Simulation summary

r2SCAN+rVV10 gives Cs3PbBi2 in Ibam a ⟨V_Bader⟩(Cs) of 45.0 Å^3, a ⟨V_Bader⟩(Pb) of 33.9 Å^3 and a ⟨V_Bader⟩(Bi) of 61.9 Å^3.

r2SCAN+rVV10 predicts that C38H24Co2N6O10 in P-1 has a ⟨V_Bader⟩(N) of 12.9 Å^3, a ⟨V_Bader⟩(H) of 5.4 Å^3, a ⟨V_Bader⟩(Co) of 10.5 Å^3, a ⟨V_Bader⟩(C) of 9.4 Å^3 and a ⟨V_Bader⟩(O) of 15.8 Å^3.

r2SCAN predicts that TlFe3Te3 in P21/m has a ⟨V_Bader⟩(Tl) of 30.4 Å^3, a ⟨V_Bader⟩(Fe) of 12.1 Å^3 and a ⟨V_Bader⟩(Te) of 34.5 Å^3.

r2SCAN gives MnPt3Ge in P-1 a ⟨V_Bader⟩(Mn) of 10.5 Å^3, a ⟨V_Bader⟩(Pt) of 18.1 Å^3 and a ⟨V_Bader⟩(Ge) of 11.9 Å^3.

r2SCAN gives BaSrP2O7 in Pnma a ⟨V_Bader⟩(Ba) of 23.9 Å^3, a ⟨V_Bader⟩(Sr) of 17.1 Å^3, a ⟨V_Bader⟩(P) of 2.9 Å^3 and a ⟨V_Bader⟩(O) of 16.7 Å^3.

r2SCAN gives LaZn3N3 in P63/mmc a ⟨V_Bader⟩(La) of 17.5 Å^3, a ⟨V_Bader⟩(Zn) of 11.5 Å^3 and a ⟨V_Bader⟩(N) of 13.7 Å^3.

r2SCAN gives Pd12CuAg3 in P4/mmm a ⟨V_Bader⟩(Pd) of 15.5 Å^3, a ⟨V_Bader⟩(Cu) of 11.2 Å^3 and a ⟨V_Bader⟩(Ag) of 14.8 Å^3.

r2SCAN gives AcRuSiH in P4/nmm a ⟨V_Bader⟩(Ac) of 24.8 Å^3, a ⟨V_Bader⟩(Ru) of 19.9 Å^3, a ⟨V_Bader⟩(Si) of 18.8 Å^3 and a ⟨V_Bader⟩(H) of 10.4 Å^3.

r2SCAN+rVV10 predicts that Mn2HfSe6 in C2/m has a ⟨V_Bader⟩(Mn) of 10.3 Å^3, a ⟨V_Bader⟩(Hf) of 12.9 Å^3 and a ⟨V_Bader⟩(Se) of 28.3 Å^3.

r2SCAN gives Au5Zn2Al in Pbam a ⟨V_Bader⟩(Au) of 20.2 Å^3, a ⟨V_Bader⟩(Zn) of 11.4 Å^3 and a ⟨V_Bader⟩(Al) of 6.0 Å^3.

r2SCAN gives Ag2CdZn3Ga2S8 in P1 a ⟨V_Bader⟩(Ag) of 21.8 Å^3, a ⟨V_Bader⟩(Cd) of 19.6 Å^3, a ⟨V_Bader⟩(Zn) of 13.3 Å^3, a ⟨V_Bader⟩(Ga) of 12.4 Å^3 and a ⟨V_Bader⟩(S) of 26.5 Å^3.

r2SCAN gives ScCu5Ga7 in Imm2 a ⟨V_Bader⟩(Sc) of 12.0 Å^3, a ⟨V_Bader⟩(Cu) of 13.1 Å^3 and a ⟨V_Bader⟩(Ga) of 15.6 Å^3.

r2SCAN gives CaYPt2 in P4/mmm a ⟨V_Bader⟩(Ca) of 13.1 Å^3, a ⟨V_Bader⟩(Y) of 13.9 Å^3 and a ⟨V_Bader⟩(Pt) of 28.8 Å^3.

r2SCAN predicts that La2Pd2GeAs in P-6m2 has a ⟨V_Bader⟩(La) of 21.9 Å^3, a ⟨V_Bader⟩(Pd) of 22.6 Å^3, a ⟨V_Bader⟩(Ge) of 23.6 Å^3 and a ⟨V_Bader⟩(As) of 24.3 Å^3.

r2SCAN gives Y4As3S in I4/mmm a ⟨V_Bader⟩(Y) of 15.5 Å^3, a ⟨V_Bader⟩(As) of 33.2 Å^3 and a ⟨V_Bader⟩(S) of 28.9 Å^3.

r2SCAN predicts that Mg2Pd2In in Immm has a ⟨V_Bader⟩(Mg) of 6.5 Å^3, a ⟨V_Bader⟩(Pd) of 28.0 Å^3 and a ⟨V_Bader⟩(In) of 23.3 Å^3.

r2SCAN gives Na2Er2O(BO3)2 in P21/c a ⟨V_Bader⟩(Na) of 8.3 Å^3, a ⟨V_Bader⟩(Er) of 12.1 Å^3, a ⟨V_Bader⟩(B) of 1.6 Å^3 and a ⟨V_Bader⟩(O) of 14.4 Å^3.

r2SCAN gives La3Ir2Pt2Ge4 in Immm a ⟨V_Bader⟩(La) of 21.0 Å^3, a ⟨V_Bader⟩(Ir) of 21.1 Å^3, a ⟨V_Bader⟩(Pt) of 26.1 Å^3 and a ⟨V_Bader⟩(Ge) of 18.0 Å^3.

r2SCAN predicts that Sr6CeO8 in Fm-3m has a ⟨V_Bader⟩(Sr) of 17.7 Å^3, a ⟨V_Bader⟩(Ce) of 15.4 Å^3 and a ⟨V_Bader⟩(O) of 18.4 Å^3.

r2SCAN predicts that LaAu4Ga in Cmcm has a ⟨V_Bader⟩(La) of 20.6 Å^3, a ⟨V_Bader⟩(Au) of 22.2 Å^3 and a ⟨V_Bader⟩(Ga) of 13.6 Å^3.

r2SCAN+rVV10 gives K3Nb2AsSe11 in Cc a ⟨V_Bader⟩(K) of 21.9 Å^3, a ⟨V_Bader⟩(Nb) of 13.2 Å^3, a ⟨V_Bader⟩(As) of 24.0 Å^3 and a ⟨V_Bader⟩(Se) of 32.1 Å^3.

r2SCAN predicts that La6FeSn2S14 in P3 has a ⟨V_Bader⟩(La) of 20.9 Å^3, a ⟨V_Bader⟩(Fe) of 11.6 Å^3, a ⟨V_Bader⟩(Sn) of 16.8 Å^3 and a ⟨V_Bader⟩(S) of 27.9 Å^3.

r2SCAN gives Zr6CP2 in C2/m a ⟨V_Bader⟩(Zr) of 17.3 Å^3, a ⟨V_Bader⟩(C) of 14.6 Å^3 and a ⟨V_Bader⟩(P) of 22.7 Å^3.

r2SCAN predicts that Sr3Pt2Ga3 in Cmcm has a ⟨V_Bader⟩(Sr) of 20.4 Å^3, a ⟨V_Bader⟩(Pt) of 30.7 Å^3 and a ⟨V_Bader⟩(Ga) of 25.3 Å^3.